1. 2H-MoS2 (space group P63/mmc) with V replacing 3.12% of the Mo atoms (5.8×10²⁰ cm⁻³), bulk layered structure, periodically repeated neutral impurities, r2SCAN+rVV10 lattice of the pure host, spin-orbit coupling not included: TASK on r2SCAN+rVV10 geometries (remark: not checked against measurements) energy of the conduction valley at K relative to the valley between Γ and K (undoped host) -0.072 eV, change on doping in the energy of the conduction valley at K relative to the valley between Γ and K -0.012 eV
2. 2H-MoS2 (P63/mmc) with I on 1% of the S sites (3.7×10²⁰ cm⁻³), bulk layered crystal, periodic array of neutral dopants, at the undoped r2SCAN+rVV10 lattice, no spin-orbit coupling: TASK on r2SCAN+rVV10 geometries (remark: not checked against measurements; its carriers are neither clearly free nor bound) energy of the conduction valley at K relative to the valley between Γ and K (undoped host) -0.072 eV